Calculated properties

HfO2 in Pca21, Y on Hf's site next to Zr on Hf's site, charge 0, spin 1/2, about C1 symmetry, nucleus: Hf with 7 O at 2.08 to 2.21 Å, 2.13 Å from the atom with the most spin; r2SCAN on HSE06 geometries (remark: the electron may be partly the host's own; the isotropic part lacks core polarization); isotropic component of the ¹⁷⁷Hf hyperfine tensor -16.3 MHz; ¹⁷⁷Hf anisotropic hyperfine parameter b (A∥ = a + 2b) -0.49 MHz
HZO in #7, pair made of an Al dopant on a Hf site and a C dopant on an O site (Al_Hf–C_O), polar orthorhombic phase, Hf and Zr in alternate (001) planes, charge 0, spin 1/2, on the O site with 2 Hf and 1 Zr at a mean 2.11 Å, about C1 symmetry, nucleus: Hf with 7 O at 2.09 to 2.28 Å, 3.11 Å from the atom with the most spin; PBEsol on HSE06 geometries (remark: the isotropic part lacks core polarization); isotropic component of the ¹⁷⁷Hf hyperfine tensor 27.1 MHz; ¹⁷⁷Hf anisotropic hyperfine parameter b (A∥ = a + 2b) 1.36 MHz
alpha-aluminum oxide in #167, pair made of a F dopant on an O site and a Hf dopant on an Al site (F_O–Hf_Al), charge +1, spin 1/2, about C1 symmetry, nucleus: Hf with 5 O at 1.99 to 2.12 Å and 1 F at 2.10 Å, part of the defect and with the most spin; DD-PBE0 on HSE06 geometries (remark: hardly checked against measurements for such a metal; the orbital term is left out, and may be large; the isotropic part lacks core polarization); isotropic component of the ¹⁷⁷Hf hyperfine tensor 0.94 MHz; ¹⁷⁷Hf anisotropic hyperfine parameter b (A∥ = a + 2b) -15.5 MHz
alpha-quartz germania, pair made of a Hf dopant on a Ge site and a Ge vacancy defect (Hf_Ge–Vac_Ge), charge -1, spin 1/2, about C1 symmetry, nucleus: Hf with 6 O at 1.97 to 2.57 Å, part of the defect, 2.57 Å from the atom with the most spin; r2SCAN on HSE06 geometries (remark: the isotropic part lacks core polarization); isotropic component of the ¹⁷⁷Hf hyperfine tensor -5.48 MHz; ¹⁷⁷Hf anisotropic hyperfine parameter b (A∥ = a + 2b) -0.32 MHz